DFT results

We ran PBEsol on hexagonal Al4SiC4 (P63mc) (uniaxial [1-100] strain of +2%) and found that its energy relative to the unstrained structure is 4.318 meV atom⁻¹ and its stress along the uniaxial loading direction (positive for tension) is 6.128 GPa.
When rhombohedral Zn5S3SeTe (R3m) ((10-10) biaxial strain, ε = +1.5%) is calculated with PET-OMat-S (machine-learned potential), the energy relative to the unstrained structure is 3.451 meV atom⁻¹ and the direction-averaged in-plane stress σip (positive for tension) is 1.590 GPa.
We ran MACE-MPA-0+D3(BJ) (machine-learned potential) on orthorhombic Rb4I3BrF4 (Amm2) (uniaxial [001] strain of +0.5%) and found that its energy relative to the unstrained structure is 0.146 meV atom⁻¹ and its stress along the uniaxial loading direction (positive for tension) is 0.310 GPa.
We ran optB86b-vdW on Au (uniaxial [111] strain of +1.5%) (remark: doubtful: the k-mesh, or the interpolation on it, may be too coarse) and found that its energy relative to the unstrained structure is 0.089 meV atom⁻¹ and its stress along the uniaxial loading direction (positive for tension) is 0.703 GPa.
When tetragonal AlAs (P42/mnm) (uniaxial [110] strain of -3.6%) is calculated with optPBE-vdW, the energy relative to the unstrained structure is 6.894 meV atom⁻¹ and the stress along the uniaxial loading direction (positive for tension) is -2.381 GPa.
We ran r2SCAN+SOC on trigonal GaIn2Te2Se (P-3m1) ((11-20) biaxial strain, ε = +3%) and found that its energy relative to the unstrained structure is 11.04 meV atom⁻¹ and its direction-averaged in-plane stress σip (positive for tension) is 2.225 GPa.
When monoclinic ZnHg3Te4 (Pm) (uniaxial [100] strain of -3.6%) is calculated with Stillinger-Weber (force field), the energy relative to the unstrained structure is 6.369 meV atom⁻¹ and the stress along the uniaxial loading direction (positive for tension) is -1.724 GPa.
When orthorhombic GaIn4AsSb4 (Imm2) ((001) biaxial strain, ε = +1.2%) is calculated with optPBE-vdW, the energy relative to the unstrained structure is 1.610 meV atom⁻¹ and the direction-averaged in-plane stress σip (positive for tension) is 0.626 GPa.
We ran r2SCAN on tetragonal AlGa2InP4 (P-4m2) ((001) biaxial strain, ε = +0.5%) and found that its energy relative to the unstrained structure is 0.427 meV atom⁻¹ and its direction-averaged in-plane stress σip (positive for tension) is 0.660 GPa.
When tetragonal PdPtHf4 (P4/mmm) (ε = +2.4% along [001], all other strain components zero) is calculated with TM (remark: doubtful), the energy relative to the unstrained structure is 5.921 meV atom⁻¹.
We ran PBEsol on SrMgSe2 (R-3m) (+1.5% biaxial strain in the (0001) plane, other dimensions held) and found that its energy relative to the unstrained structure is 4.046 meV atom⁻¹ and its direction-averaged in-plane stress σip (positive for tension) is 1.756 GPa.
When triclinic BiLi2RbBr3Cl3 (P1) ((100) biaxial strain, ε = -1%) is calculated with r2SCAN, the energy relative to the unstrained structure is 0.497 meV atom⁻¹ and the direction-averaged in-plane stress σip (positive for tension) is -0.248 GPa.